Simulation summary

monoclinic hafnium dioxide (space group P2₁/c, no. 14), interstitial copper, at the lowest point of the migration energy curve by HSE06 (remark: not checked against measurements) → minimum principal component of the elastic dipole tensor, charge state +1, Fermi level at the valence band maximum (positive for expansion) 3.9 eV, intermediate principal component of the defect elastic dipole in charge state +1, Fermi energy at the valence-band maximum, positive for a defect that expands the host 8.2 eV, maximum eigenvalue of the elastic dipole tensor Pij for q = +1 and EF = E_VBM (positive = expansive) 12.9 eV
4H-SiC (space group P63mc), C on Si's site next to O on C's site, in its lowest form at each charge by r²SCAN (remark: not checked against measurements) → minimum principal component of the elastic dipole tensor, charge state +1, Fermi level at the valence band maximum (positive for expansion) -22.4 eV, intermediate principal component of the defect elastic dipole in charge state +1, Fermi energy at the valence-band maximum, positive for a defect that expands the host -16.5 eV, maximum eigenvalue of the elastic dipole tensor Pij for q = +1 and EF = E_VBM (positive = expansive) 5.7 eV
diamond cubic elemental silicon (space group Fd3̄m, no. 227), interstitial sulfur, at the lowest point of the migration energy curve by HSE06 (remark: the same calculation in r2SCAN missed its lab check) → lowest eigenvalue of the elastic dipole tensor in charge state 0 (positive for lattice expansion) 3.5 eV, median of the three elastic dipole tensor eigenvalues for the defect with charge 0 (positive when the crystal tends to expand) 5.4 eV, maximum eigenvalue of the elastic dipole tensor Pij for q = 0 (positive = expansive) 24.4 eV
monoclinic indium gallium zinc oxide (InGaZnO₄) (space group P2/m, no. 10), vacancy-vacancy pair (V_Ga–V_O), cation-ordered supercell, global-minimum configuration found per charge state by HSEsol (remark: not checked against measurements) → minimum principal component of the elastic dipole tensor, charge state -1, Fermi level at the valence band maximum (positive for expansion) -1.8 eV, intermediate principal component of the defect elastic dipole in charge state -1, Fermi energy at the valence-band maximum, positive for a defect that expands the host 7.2 eV, maximum eigenvalue of the elastic dipole tensor Pij for q = -1 and EF = E_VBM (positive = expansive) 9.0 eV
alpha-aluminium oxide, interstitial calcium, at the lowest point of the migration energy curve by r²SCAN (remark: not checked against measurements) → minimum principal component of the elastic dipole tensor, charge state +2, Fermi level at the valence band maximum (positive for expansion) 23.8 eV, intermediate principal component of the defect elastic dipole in charge state +2, Fermi energy at the valence-band maximum, positive for a defect that expands the host 29.9 eV, maximum eigenvalue of the elastic dipole tensor Pij for q = +2 and EF = E_VBM (positive = expansive) 54.8 eV
wurtzite AlN (space group P63mc), Ca on Al's site, in its lowest form at each charge by DD-r2SCAN (remark: not checked against measurements) → minimum principal component of the elastic dipole tensor, charge state -1, Fermi level at the valence band maximum (positive for expansion) 8.3 eV, intermediate principal component of the defect elastic dipole in charge state -1, Fermi energy at the valence-band maximum, positive for a defect that expands the host 23.0 eV, maximum eigenvalue of the elastic dipole tensor Pij for q = -1 and EF = E_VBM (positive = expansive) 23.0 eV
B4 zinc monoxide, aluminum substitutional on zinc, lowest-energy configuration for each charge state by DD-r2SCAN (remark: not checked against measurements) → minimum principal component of the elastic dipole tensor, charge state +1, Fermi level at the valence band maximum (positive for expansion) -2.6 eV, intermediate principal component of the defect elastic dipole in charge state +1, Fermi energy at the valence-band maximum, positive for a defect that expands the host -1.7 eV, maximum eigenvalue of the elastic dipole tensor Pij for q = +1 and EF = E_VBM (positive = expansive) -1.7 eV
beta-gallia, interstitial copper, at the lowest point of the migration energy curve by r²SCAN (remark: a rival form or path lies close; the supercell may bias an open shell's anisotropy; not checked against measurements) → minimum principal component of the elastic dipole tensor, charge state +2, Fermi level at the valence band maximum (positive for expansion) 6.1 eV, intermediate principal component of the defect elastic dipole in charge state +2, Fermi energy at the valence-band maximum, positive for a defect that expands the host 13.9 eV, maximum eigenvalue of the elastic dipole tensor Pij for q = +2 and EF = E_VBM (positive = expansive) 22.6 eV
monoclinic ordered Hf₀.₅Zr₀.₅O₂ (space group Pc, no. 7), hydrogen-oxygen pair (Hᵢ–Oᵢ), atomically ordered alloy, global-minimum geometry for each charge state q by r²SCAN (remark: not checked against measurements) → minimum principal component of the elastic dipole tensor, charge state +1, Fermi level at the valence band maximum (positive for expansion) 3.7 eV, intermediate principal component of the defect elastic dipole in charge state +1, Fermi energy at the valence-band maximum, positive for a defect that expands the host 9.8 eV, maximum eigenvalue of the elastic dipole tensor Pij for q = +1 and EF = E_VBM (positive = expansive) 18.9 eV
zinc blende gallium monophosphide (space group F4̄3m, no. 216), magnesium-hydrogen pair (Mg_Ga–Hᵢ), lowest-energy configuration for each charge state by HSE06 (remark: the pair may not be bound; not checked against measurements) → minimum principal component of the elastic dipole tensor, charge state -2, Fermi level at the valence band maximum (positive for expansion) 2.7 eV, intermediate principal component of the defect elastic dipole in charge state -2, Fermi energy at the valence-band maximum, positive for a defect that expands the host 5.9 eV, maximum eigenvalue of the elastic dipole tensor Pij for q = -2 and EF = E_VBM (positive = expansive) 6.9 eV
alpha-gallium mononitride, arsenic-arsenic pair (As_N–As_N), lowest-energy configuration for each charge state by r²SCAN (remark: not checked against measurements) → minimum principal component of the elastic dipole tensor, charge state +1, Fermi level at the valence band maximum (positive for expansion) 33.0 eV, intermediate principal component of the defect elastic dipole in charge state +1, Fermi energy at the valence-band maximum, positive for a defect that expands the host 45.1 eV, maximum eigenvalue of the elastic dipole tensor Pij for q = +1 and EF = E_VBM (positive = expansive) 45.6 eV
α-quartz silicon(IV) oxide, vanadium substitutional on silicon, lowest-energy configuration for each charge state by r²SCAN (remark: the supercell may bias an open shell's anisotropy; not checked against measurements) → minimum principal component of the elastic dipole tensor, charge state -1, Fermi level at the valence band maximum (positive for expansion) 0.9 eV, intermediate principal component of the defect elastic dipole in charge state -1, Fermi energy at the valence-band maximum, positive for a defect that expands the host 2.8 eV, maximum eigenvalue of the elastic dipole tensor Pij for q = -1 and EF = E_VBM (positive = expansive) 6.7 eV
anatase (titanium(IV) oxide), interstitial chlorine, at the lowest point of the migration energy curve by r²SCAN (remark: a rival form or path lies close; not checked against measurements) → minimum principal component of the elastic dipole tensor, charge state -1, Fermi level at the valence band maximum (positive for expansion) 9.7 eV, intermediate principal component of the defect elastic dipole in charge state -1, Fermi energy at the valence-band maximum, positive for a defect that expands the host 21.0 eV, maximum eigenvalue of the elastic dipole tensor Pij for q = -1 and EF = E_VBM (positive = expansive) 23.7 eV
cubic indium sesquioxide, nitrogen substitutional on oxygen, lowest-energy configuration for each charge state by r²SCAN (remark: not checked against measurements) → minimum principal component of the elastic dipole tensor, charge state -1, Fermi level at the valence band maximum (positive for expansion) 3.0 eV, intermediate principal component of the defect elastic dipole in charge state -1, Fermi energy at the valence-band maximum, positive for a defect that expands the host 3.4 eV, maximum eigenvalue of the elastic dipole tensor Pij for q = -1 and EF = E_VBM (positive = expansive) 3.8 eV
zinc-blende GaAs (space group F-43m), B on Ga's site next to a vacancy of As, in its lowest form at each charge by HSE06 → minimum principal component of the elastic dipole tensor, charge state +1, Fermi level at the valence band maximum (positive for expansion) -20.3 eV, intermediate principal component of the defect elastic dipole in charge state +1, Fermi energy at the valence-band maximum, positive for a defect that expands the host -10.2 eV, maximum eigenvalue of the elastic dipole tensor Pij for q = +1 and EF = E_VBM (positive = expansive) -1.3 eV
beta-Si3N4 (space group P63/m), Ir on Si's site, in its lowest form at each charge by HSE06 (remark: the supercell may bias an open shell's anisotropy; not checked against measurements) → lowest eigenvalue of the elastic dipole tensor in charge state 0 (positive for lattice expansion) -0.2 eV, median of the three elastic dipole tensor eigenvalues for the defect with charge 0 (positive when the crystal tends to expand) 10.4 eV, maximum eigenvalue of the elastic dipole tensor Pij for q = 0 (positive = expansive) 19.1 eV
rock-salt TiN (space group Fm-3m), Zn on Ti's site next to a vacancy of Ti, in the lowest form on its migration path by r²SCAN (remark: a rival form or path lies close; not checked against measurements) → P_min, lowest principal value of the elastic dipole tensor Pij (P > 0 for expansion) -6.6 eV, second-largest principal component of the elastic dipole tensor (positive if the defect expands the lattice) -3.4 eV, P1 (elastic dipole principal values ordered P1 ≥ P2 ≥ P3, positive for dilatation of the crystal) -3.4 eV
tetragonal hafnium(IV) silicate (HfSiO₄) (space group I4₁/amd, no. 141), lanthanum substitutional on hafnium, lowest-energy configuration for each charge state by HSE06 (remark: the supercell may bias an open shell's anisotropy; not checked against measurements) → lowest eigenvalue of the elastic dipole tensor in charge state 0 (positive for lattice expansion) 23.7 eV, median of the three elastic dipole tensor eigenvalues for the defect with charge 0 (positive when the crystal tends to expand) 27.2 eV, maximum eigenvalue of the elastic dipole tensor Pij for q = 0 (positive = expansive) 31.4 eV
monoclinic ZrO2 (space group P21/c), interstitial C, in its lowest form at each charge by r²SCAN (remark: not checked against measurements) → minimum principal component of the elastic dipole tensor, charge state +4, Fermi level at the valence band maximum (positive for expansion) 10.0 eV, intermediate principal component of the defect elastic dipole in charge state +4, Fermi energy at the valence-band maximum, positive for a defect that expands the host 12.8 eV, maximum eigenvalue of the elastic dipole tensor Pij for q = +4 and EF = E_VBM (positive = expansive) 25.4 eV
orthorhombic disilicon dinitride oxide (Si₂N₂O) (space group Cmc2₁, no. 36), oxygen-oxygen pair (O_N–O_N), lowest-energy configuration for each charge state by HSE06 (remark: not checked against measurements) → minimum principal component of the elastic dipole tensor, charge state -2, Fermi level at the valence band maximum (positive for expansion) 1.2 eV, intermediate principal component of the defect elastic dipole in charge state -2, Fermi energy at the valence-band maximum, positive for a defect that expands the host 9.5 eV, maximum eigenvalue of the elastic dipole tensor Pij for q = -2 and EF = E_VBM (positive = expansive) 16.1 eV
diamond-cubic Ge (space group Fd-3m), W on Ge's site, in its lowest form at each charge by DD-r2SCAN (remark: the spin is unsure) → minimum principal component of the elastic dipole tensor, charge state -1, Fermi level at the valence band maximum (positive for expansion) 1.5 eV, intermediate principal component of the defect elastic dipole in charge state -1, Fermi energy at the valence-band maximum, positive for a defect that expands the host 1.5 eV, maximum eigenvalue of the elastic dipole tensor Pij for q = -1 and EF = E_VBM (positive = expansive) 3.2 eV
cubic aluminium (Al) (space group Fm3̄m, no. 225), silicon-vacancy pair (Si_Al–V_Al), at the lowest point of the migration energy curve by r²SCAN (remark: a rival form or path lies close; the same calculation in PBEsol missed its lab check) → P_min, lowest principal value of the elastic dipole tensor Pij (P > 0 for expansion) -4.3 eV, second-largest principal component of the elastic dipole tensor (positive if the defect expands the lattice) -3.6 eV, P1 (elastic dipole principal values ordered P1 ≥ P2 ≥ P3, positive for dilatation of the crystal) -3.6 eV
C-type yttrium(III) oxide, interstitial oxygen, lowest-energy configuration for each charge state by HSE06 (remark: not checked against measurements) → minimum principal component of the elastic dipole tensor, charge state -2, Fermi level at the valence band maximum (positive for expansion) 8.4 eV, intermediate principal component of the defect elastic dipole in charge state -2, Fermi energy at the valence-band maximum, positive for a defect that expands the host 11.4 eV, maximum eigenvalue of the elastic dipole tensor Pij for q = -2 and EF = E_VBM (positive = expansive) 11.4 eV